Calculated properties

Task: estimate the optB88-vdW//r2SCAN+rVV10 result for the reaction Zr(NMe2)4 → Zr(NMe2)3* + NMe2* (Zr(NMe2)4 = tetrakis(dimethylamido)zirconium) on bare Mo(110) (1.12 nm² cell) (remark: r2SCAN+rVV10 missed its lab check on barriers; a higher saddle may lie on the way; crowded by its periodic images).
Answer: surface reaction barrier starting from the adsorbed state 0.45 eV

Q: What does rev-vdW-DF2//r2SCAN+rVV10 give for the reaction AsH3(g) → AsH2* + H* (dissociative adsorption) at the two atoms of one dimer (bare Si and bare Si) on otherwise Br-terminated Si(001)-(2×1) (lateral cell area of 2.36 nm²) (remark: r2SCAN+rVV10 missed its lab check on barriers)?
A: The barrier height referenced to the adsorbed state is 0.49 eV, the ETS relative to separated reactants is -0.53 eV and the reverse barrier is 1.85 eV.